DFT results

Al3 As2 Sb1 [P3m1] by PET-OMAD-S (machine-learned potential) → volume 24.9 Å³ per atom
Ge1 Ni1 Pt1 Si1 [P21/m] by revTPSS → density of states within about 0.2 eV of the Fermi level 0.363 states/eV per atom
Ge3 Si7 [R3m] by PBE → mean electron mass 0.28 electron masses
Ni1 P2 Se6 Sn1 [C2] by rev-vdW-DF2 → lattice constant a 6.485 Å, lattice constant b 11.27 Å, lattice constant c 6.926 Å, density 4.898 g/cm³, mean distance to the nearest neighbour 2.349 Å, β of the conventional cell 107.1 °
PtPdTe2Se2 [P3m1], +3% uniaxial strain along [11-20], other dimensions held by PBEsol → mean distance to the nearest neighbour 2.602 Å, shortest distance from Pt to its first shell of neighbours 2.572 Å, longest distance from Pt to its first shell of neighbours 2.671 Å
O5 Ta2 [Cmmm], -2% (100) biaxial strain by RPBE → energy relative to the unstrained cell 17.70 meV/atom, mean in-plane stress, positive in tension -9.951 GPa
InAl3O6 [R3], +2.4% biaxial strain in the (0001) plane by PBEsol → mean electron mass 0.33 electron masses
SrCoOTe [Cmcm] by r2SCAN → net moment 0.18 μB per atom